DFT results

Crystal & Space group & Functional & Result \\
\hline
Ca$_3$YSn$_{12}$ intermetallic & P4/mmm & r2SCAN & mean Bader charge on calcium atoms 1.33 e; mean Bader charge on yttrium atoms 1.56 e; mean Bader charge on tin atoms -0.46 e \\
niobium ruthenium arsenide (NbRuAs) & Pnma & r2SCAN & mean Bader charge on niobium atoms 1.23 e; mean Bader charge on ruthenium atoms -0.50 e; mean Bader charge on arsenic atoms -0.73 e \\